Simulation summary

Crystal, Space group, Case, Theory, Remark, Anisotropic component (A∥ − A_iso)/2 of the ⁹¹Zr hyperfine tensor [MHz]
monoclinic ZrO2, -, "Cl substituting for O paired with Si substituting for Zr, charge 0, spin 1/2, on the O site with 3 Zr at a mean 2.09 Å, about C1 symmetry, nucleus: Zr with 6 O at 2.11 to 2.30 Å and 1 Cl at 2.54 Å, with the most spin", hybrid DFT (HSE06), "hardly checked against measurements for such a metal; this charge is never the stable one; the orbital term is left out, and may be large; the isotropic part lacks core polarization", -11.0
ordered Hf0.5Zr0.5O2, "Pc, No. 7", "Si substituting for Hf paired with W substituting for Hf, polar orthorhombic phase, Hf and Zr in alternate (001) planes, charge +1, spin 1/2, about C1 symmetry, nucleus: Zr with 7 O at 2.05 to 2.26 Å, 3.38 Å from the atom with the most spin", r2SCAN on HSE06 geometries, hardly checked against measurements for such a metal; the isotropic part lacks core polarization; in a test radical the isotropic part was over 25% off the all-electron value, 0.71
monoclinic HfO2, "P21/c, No. 14", "C substituting for O paired with Zr substituting for Hf, charge +3, spin 1/2, on the O site with 3 Hf at a mean 2.08 Å, about C1 symmetry, nucleus: Zr with 6 O at 2.01 to 2.22 Å and 1 C at 2.63 Å, part of the defect, 2.63 Å from the atom with the most spin", hybrid DFT (HSE06), the isotropic part lacks core polarization, -0.80